The reaction O-H* + O-Zr(C5H5)(NMe2)2* → (O)2Zr(C5H5)(NMe2)* + HNMe2 (later ligand exchange; following O-H* + ZrCp(NMe2)3 → O-Zr(C5H5)(NMe2)2* + HNMe2; the grafted Zr is bonded to two O of the surface) on a-InGaZnO4 with 6.9 OH/nm² (A = 1.16 nm² per surface cell) was studied in rev-vdW-DF2//r2SCAN+rVV10 (remark: r2SCAN+rVV10 missed its lab check on barriers; a higher saddle may lie on the way; may be largely strain; one patch of a glass that a learned potential made; the path ends above the lowest product, and the step's own rise may be far lower), where its energetic span δE, max(E_j − E_i) with state j after state i, desorption included equals 1.43 eV. H diffusion into the Ru(10-10) surface (H overlayer of areal density 10.1 nm⁻² (7 atoms per cell), most weakly held atom penetrating from its optimal site on the surface to its optimal site no more than 2.15 Å beneath it, remainder left adsorbed) was studied in r2SCAN+rVV10 on rescaled rev-vdW-DF2 geometries (remark: not checked against measurements), where its overall energy barrier without zero-point correction equals 1.06 eV. diffusion of subsurface F toward the Si-terminated IrSi(011) surface (axis convention b < a < c, θ(F) = 1.3 nm⁻², hop from the preferred site 0–2.15 Å deep to the preferred adsorption site) was studied in RPBE on rescaled rev-vdW-DF2 geometries (remark: not checked against measurements; a host atom moved far off its site; the saddle leads to a state with a displaced host atom), where its overall energy barrier without zero-point correction equals 1.53 eV. Within r2SCAN+rVV10, the ligand transfer F* + Sn(acac)2 → acac* + SnF(acac), which hands acac to a top Al atom (originally bonded to 2 O and 2 F) on fluorinated (0001)-oriented alpha-phase Al2O3, fluorine areal density 10.2×10¹⁴ cm⁻² (surface area of 1.37 nm² per cell) (remark: this method missed its lab check on barriers; a lower path may exist; a more strongly bound state lies off this path; the saddle covers only part of the step; the saddle may be that of another motion; the starting site has a lower form) is found to have a highest overall barrier between any state and a later state, with the desorption step counted of 1.06 eV. Within rev-vdW-DF2//r2SCAN+rVV10, the ligand transfer F* + TiCl4 → Cl* + TiFCl3, which hands Cl to the added Al atom (originally bonded to 5 F; already with 2 Cl in place of as many F) on α-AlF3(01-12) decorated with a single added AlF3 unit (surface area of 1.92 nm² per cell) (remark: r2SCAN+rVV10 missed its lab check on barriers; a higher saddle may lie on the way; a lower path may exist; other bonds change too; the barrier may be largely the molecule's release from another site; the product has a lower form) is found to have a highest overall barrier between any state and a later state, with the desorption step counted of 2.08 eV. The etch step (*Si)(*SiH)2Si• + Br2(g) → (*Si)(*SiH)2SiBr + Br(g) (the dangling bond taking Br from Br2) on Si(110) surface with each topmost Si atom bonded to one H atom (simulation cell of 1.25 nm²) was studied in HSE06-D3(BJ)//r2SCAN+rVV10 with a ωB97M-V cluster correction (remark: r2SCAN+rVV10 missed its lab check on barriers; no saddle was found; semilocal DFT tends to lower or remove radicals' barriers), where its maximum energy increase from any state to any later state along the reaction path, counting desorption equals 0.32 eV. The etch step (*N)2(*NH)SiCl + HCl(g) + H2O(g) → (*N)(*NH)SiCl2 + *NH + H2O(g) (HCl breaking the Si-N back bond (to *N), with H2O as the proton's relay) on β-Si3N4(0001) surface with 6.0 NH2 groups and 6.0 NH groups per nm² (simulation cell of 1.50 nm²) was studied in RPBE//r2SCAN+rVV10 (remark: r2SCAN+rVV10 missed its lab check on barriers; a better way to the gas may need less; a higher saddle may lie on the way; a proton is already shared or passed in the adsorbed state), where its maximum energy increase from any state to any later state along the reaction path, counting desorption equals 3.55 eV. inward diffusion of H at the Mo/Si-terminated tetragonal MoSi2(110) surface (1.9 H atoms/nm², from its most stable site up to 2.15 Å deep to that 2.15 to 4.3 Å deep) was studied in r2SCAN+rVV10 on rescaled rev-vdW-DF2 geometries (remark: not checked against measurements), where its overall energy barrier without zero-point correction equals 0.60 eV. Within r2SCAN+rVV10 on rescaled rev-vdW-DF2 geometries, diffusion of N toward the bulk at the Co/Si-terminated CoSi(100) surface (N areal density 1.3 nm⁻², initial state: most stable surface site, final state: most stable subsurface site no deeper than 2.15 Å) (remark: not checked against measurements; the slab may have a lower magnetic state) is found to have an overall energy barrier without zero-point correction of 2.49 eV. Within RPBE on rescaled rev-vdW-DF2 geometries, outward diffusion of S at the Si-terminated C49-TiSi2(021) surface (axes a < c < b, 1.2 S atoms/nm², from its most stable site 2.37 to 4.73 Å deep to that up to 2.37 Å deep) (remark: not checked against measurements; the real surface would probably be partly covered by its own adatoms; metastable, as a structure with a displaced host atom lies over 1 eV lower) is found to have an overall energy barrier without zero-point correction of 0.93 eV. The ligand transfer F* + Hhfac → hfac* + HF, which hands hfac to a top Ga atom (originally bonded to 3 F and 2 O) on fluorinated β-phase Ga2O3(010) with 11.6 F per square nanometre (surface area of 1.37 nm² per cell) was studied in RPBE//r2SCAN+rVV10 (remark: r2SCAN+rVV10 missed its lab check on barriers; a lower path may exist; a more strongly bound state lies off this path; the surface is metastable, as it has a lower form), where its highest overall barrier between any state and a later state, with the desorption step counted equals 0.98 eV. The ligand transfer F* + Hhfac → hfac* + HF, which hands hfac to a top Zr atom (originally bonded to 6 F) on glassy ZrF4 (surface area of 1.39 nm² per cell) was studied in ωB97M-V//r2SCAN+rVV10 (remark: r2SCAN+rVV10 missed its lab check on barriers; one site of one small amorphous model; other bonds change too; the saddle may be that of another motion), where its highest overall barrier between any state and a later state, with the desorption step counted equals 1.24 eV. The reaction O-H* + O-ZrCl3* → (O)2ZrCl2* + HCl (later ligand exchange; following O-H* + ZrCl4 → O-ZrCl3* + HCl; the grafted Zr is bonded to one O and two OH of the surface) on hydroxylated hexagonal La2O3(0001), with 10.0 OH per nm² (1.20 nm² cell) was studied in r2SCAN+rVV10 (remark: this method missed its lab check on barriers; a lower path may exist; may be largely strain; other bonds change too; the path ends above the lowest product, and the step's own rise may be far lower), where its energetic span δE, max(E_j − E_i) with state j after state i, desorption included equals 2.41 eV. Within HSE06-D3(BJ)//r2SCAN+rVV10, the reaction NH3(g) + C2H5* → NH2* + C2H6(g) (exchange with a surface group; the molecule's H atom bonds to the surface group's C atom, and the rest of the molecule stays on the surface) at a surface Ga atom on otherwise clean GaN(11-20) (a neighbouring N bears H, 1.14 nm² cell) (remark: not checked against measurements; the barrier may be largely the molecule's release from another site; the path ends above the lowest product, and the step's own rise may be far lower) is found to have an energetic span δE, max(E_j − E_i) with state j after state i, desorption included of 2.25 eV. Within HSE06-D3(BJ)//r2SCAN+rVV10 with a ωB97M-V cluster correction, the reaction Si-O-H* + LaCp3 → Si-O-La(C5H5)2* + CpH (next cycle's ligand exchange; following O-H* + SiCl4 → O-SiCl3* + HCl and then O-SiCl3* + H2O → O-SiCl2(OH)* + HCl and then O-SiCl2(OH)* + H2O → O-SiCl(OH)2* + HCl and then O-SiCl(OH)2* + H2O → O-Si(OH)3* + HCl; the grafted Si is bonded to one O of the surface) on (101) face of α-cristobalite (SiO2) bearing 4.9 single silanols (≡Si–OH) per square nanometre (in-plane supercell area of 1.63 nm²) (remark: r2SCAN+rVV10 missed its lab check on barriers; the path ends above the lowest product, and the step's own rise may be far lower) is found to have an overall barrier height including desorption, max(E_j − E_i) over all states i and later states j of 1.08 eV. Within HSE06-D3(BJ)//r2SCAN+rVV10, the ligand transfer F* + Hhfac → hfac* + HF, which hands hfac to a top Hf atom (originally bonded to 5 F and 1 O) on amorphous HfO2 with 6.7 F per nm² (1.19 nm² cell) (remark: r2SCAN+rVV10 missed its lab check on barriers; a higher saddle may lie on the way; a lower path may exist; a more strongly bound state lies off this path; one patch of a glass that a learned potential made; the barrier may be largely the molecule's release from another site; the surface is metastable, as it has a lower form) is found to have a highest overall barrier between any state and a later state, with the desorption step counted of 1.08 eV. diffusion of subsurface N toward the Al-terminated Al3Ti(110) surface (4 N adatoms per cell (5.7 nm⁻²), the most weakly bound one resurfacing from its preferred site at most 2.15 Å deep to its preferred surface site while the rest remain adsorbed) was studied in r2SCAN+rVV10 on rescaled rev-vdW-DF2 geometries (remark: not checked against measurements), where its overall energy barrier without zero-point correction equals 0.36 eV. The etch step (*As)2(*AsF)GaF → the surface without it + GaF(g) (GaF leaving; once the site has reacted with 1 F2) on pristine GaAs(110) (simulation cell of 1.35 nm²) was studied in RPBE//r2SCAN+rVV10 (remark: not checked against measurements; a spin crossing wasn't calculated; it's only for a move to another site; the saddle may be that of another motion), where its maximum energy increase from any state to any later state along the reaction path, counting desorption equals 2.05 eV. The etch step *OH + *OH → *O + H2O(g) (H2O forming from OH and a neighbouring OH; once the site has reacted with 2 HF) on bare rutile GeO2(110) (1.07 nm² cell) was studied in RPBE//r2SCAN+rVV10 (remark: not checked against measurements; a better way to the gas may need less; sensitive to the slab's thickness; the initial surface may have a lower form), where its maximum energy increase from any state to any later state along the reaction path, counting desorption equals 2.14 eV. inward migration of F at Al-terminated γ-TiAl(110) (indices of the four-atom cell, the most weakly bound atom of an adsorbed layer of 10.2 F atoms/nm² (7 per cell), with the others left on the surface, from its most stable site on the surface to that up to 2.15 Å deep) was studied in BEEF-vdW on rescaled rev-vdW-DF2 geometries (remark: not checked against measurements; a lower route may have been missed), where its overall energy barrier without zero-point correction equals 2.54 eV.